First-principles data

orthorhombic Hf₀.₅Zr₀.₅O₂ (Pbcn, nonpolar) doped with 6.25 cation% Ta and 3.12 anion% N, stress-free, one quasi-random Hf15Zr15Ta2O62N2 cell by r2SCAN (remark: not checked against measurements) → pseudocubic short-axis length 4.937 Å, intermediate axis length of the pseudocubic unit cell 5.217 Å, long-axis lattice parameter of the pseudocubic cell 5.731 Å